First-principles data

Calculations on a Gd_Te center in paratellurite (O2Te) with r²SCAN yield a unpaired electrons outside 4f shells (charge +2) of 1, a unpaired electrons outside 4f shells (charge +1) of 0.0 and a unpaired electrons outside 4f shells (charge -1) of 0.0.
Calculations on erbium substituting for germanium in rutile germanium dioxide in P4$_2$/mnm with r²SCAN yield a unpaired electrons outside 4f shells (charge 0) of 1 and a unpaired electrons outside 4f shells (charge -1) of 0.0.